Computed values

- ALD surface step H2O* + F* → HF* + OH* on Mo(110) with 10.7 nm⁻² of preadsorbed F, slab cell with a surface area of 1.12 nm²: rev-vdW-DF2 (remark: this method missed its lab check on clean surfaces' barriers; the layer rearranges into a higher form than its reference, and a lower one may exist; the layer has a lower arrangement that the search missed) transition-state energy relative to the separately adsorbed reactants 0.75 eV